Calculated properties

Task: estimate the PBEsol result for Al₃As₂PO₁₂ (C2, No. 5).
Answer: enthalpy of mixing ΔH_mix from the P3121 end members AlAsO₄ and AlPO₄ 0.971 meV atom⁻¹

Task: estimate the r²SCAN result for Al3AsP2O12 (C2) (remark: doubtful: it includes the strain energy of another functional's geometry).
Answer: enthalpy of mixing ΔH_mix from the P3121 end members AlAsO₄ and AlPO₄ 0.939 meV atom⁻¹